Simulation summary

Q: What does r2SCAN give for AlCa2O6V [P21]?
A: The ρ is 4.07 g/cm³, the energy above the convex hull of competing phases is 51 meV/atom and the cohesive energy (E_coh) is 6.05 eV/atom.

Q: What does r2SCAN give for Co2LuZr [Fm-3m]?
A: The ρ is 9.37 g/cm³, the energy above the convex hull of competing phases is 24 meV/atom, the cohesive energy (E_coh) is 5.11 eV/atom and the total density of states (TDOS) at E_F is 0.41 per eV per atom.

Task: estimate the r2SCAN result for As2CCa5 [P21].
Answer: ρ 2.94 g/cm³, energy above the convex hull of competing phases 38 meV/atom and cohesive energy (E_coh) 3.87 eV/atom

Task: estimate the r2SCAN+rVV10 result for MoPtS4 [P63/mmc].
Answer: ρ 6.12 g/cm³, energy above the convex hull of competing phases 85 meV/atom and cohesive energy (E_coh) 4.70 eV/atom